Computed values

## HP-LaPdSn
r²SCAN results
density of states within about 0.2 eV of the Fermi energy: 0.285 states/eV per atom

## SrPd2In [P63/mmc], (10-10) surface, 7.9 Å film
HISS results
remark: doubtful
density of states within about 0.2 eV of the Fermi energy: 0.421 states/eV per atom